Simulation summary

| Crystal | Space group | System | Method | Remark | Result |
|---|---|---|---|---|---|
| Ti₄MoNi₃ | P4/mmm | (110) surface, ISPIN = 1 | r²SCAN | - | surface energy 2.1 J/m² |
| In₂Si | P3̄ | - | r²SCAN | - | density 5.90 g/cm³; cohesive energy 3.11 eV/atom; states at Fermi level 0.32 per eV per atom |
| Al₂WO₆ | Pbcn | - | r²SCAN | - | formation energy -2.8 eV per atom |
| K₃TiMn₂Sb₃Te | Cm | (001) surface | r2SCAN+rVV10 | may be polar | surface energy 0.2 J/m² |
| Bi₂NiO₅ | P1̄ | - | r2SCAN+U+rVV10 | the magnetic order is undecided | largest atomic moment 1.67 μB; magnetisation 0.06 T; lead of parallel spins over the best other order -55 meV per magnetic atom |
| InCrO3 | Pnma | - | HSE06 | - | mean altermagnetic splitting in HSE06 0.023 eV |
| Cs2ScInF6 | Fm-3m | - | r²SCAN | - | net magnetic moment 0.0 μB per atom |
| CuNb₂Br₂F₁₂ | P1̄ | - | rev-vdW-DF2 | - | volume 16 Å³ per atom |
| Sr₂CuNiCoFeN₄ | P2₁/m | - | r²SCAN | - | formation energy -0.3 eV per atom |
| V₂SiSe₅ | P1̄ | - | r2SCAN+rVV10 | - | volume 23 Å³ per atom |
| Ca9Sn3O | P4/mmm | - | r²SCAN | - | density 3.37 g/cm³; energy above competing phases 40 meV/atom; cohesive energy 3.42 eV/atom |
| ZrNbMn₄ | R3m | - | r²SCAN | - | shear modulus 89 GPa; Young's modulus 200 GPa |
| Hf3TiN5 | C2/m | - | r²SCAN | - | volume 12 Å³ per atom |
| LiCu₂O₂ | Pnma | - | r2SCAN+U | - | calculated band gap 1.3 eV |
| CaHf₅Pd | I4/mmm | - | r²SCAN | - | net magnetic moment 0.0 μB per atom |
| LaHfSbO₆ | C2/c | - | r2SCAN+rVV10 | - | formation energy -3.0 eV per atom |
| Y3Rh2Ge | P21/m | - | r²SCAN | - | net magnetic moment 0.0 μB per atom |
| FeNi₃ | I4/mmm | - | r²SCAN | - | shear modulus 96 GPa; Young's modulus 251 GPa |
| CoZrRuO₆ | P2₁/c | - | r2SCAN+U | - | formation energy -2.0 eV per atom |
| Zn₃CoO₄ | P3m1 | - | r2SCAN+U | - | calculated least direct gap 1.19 eV |
| La₄YTi₄N₁₀ | I4/mmm | - | r²SCAN | - | shear modulus 65 GPa; Young's modulus 172 GPa |
| Sc₄Ni₂In₃Si | Cmmm | - | r²SCAN | - | density 5.77 g/cm³; energy above competing phases 57 meV/atom; cohesive energy 4.34 eV/atom; states at Fermi level 0.53 per eV per atom |
| MnPdBe | P4/mmm | - | r²SCAN | - | volume 12 Å³ per atom |
| FeInTh₂PO₅ | P4/nmm | - | r²SCAN | - | density 7.75 g/cm³; energy above competing phases 102 meV/atom; cohesive energy 6.48 eV/atom; states at Fermi level 0.02 per eV per atom |